R-3m RbNdS2(10-11) on I4/mmm La2O2Te(102), fit 2
functional: r2SCAN+rVV10
work per unit area to separate the interface into two free surfaces: 0.574 J/m2
shortest interatomic distance across the interface: 2.67 Å
interface dipole Δ: -0.121 eV

Mo3B2(201)/WC(10-10) interface
functional: r2SCAN+rVV10
work per unit area to separate the interface into two free surfaces: 5.04 J/m2
shortest interatomic distance across the interface: 1.59 Å
CPD: -0.644 eV

Pcca BiGaO3(001) on Fm-3m CaO(100)
functional: r2SCAN+rVV10
work per unit area to separate the interface into two free surfaces: 0.607 J/m2
shortest interatomic distance across the interface: 2.29 Å
interface dipole Δ: 1.87 eV

Sb2Te3(0001)/Cu3PSe4(010) interface
functional: r2SCAN+rVV10
work per unit area to separate the interface into two free surfaces: 0.291 J/m2
shortest interatomic distance across the interface: 3.50 Å
interface dipole Δ: 0.00224 eV